Calculated properties

Crystal & Case & Functional & Remark & Result \\
\hline
pyridine adsorbed on chlorinated rutile TiO2(110), with 2.6 terminal Cl and 2.6 bridging Cl per nm² & associative (non-dissociative) adsorption at 0.87 nm⁻² & r2SCAN+rVV10 & - & minimum N-Ti distance between adsorbate N and surface Ti 2.28 angstrom; largest change in d(C–N) from the free to the adsorbed molecule 0.013 angstrom; largest change in d(C–H) from the free to the adsorbed molecule -0.010 angstrom \\
Mo(NtBu)2(NMe2)2 adsorbed on TiN(111), with a full layer of O in the places of the next N & coverage 0.68 per nm², intact & vdW-DF2 & an idealized termination; a bond of the surface opens & minimum N-Ti distance between adsorbate N and surface Ti 2.11 angstrom \\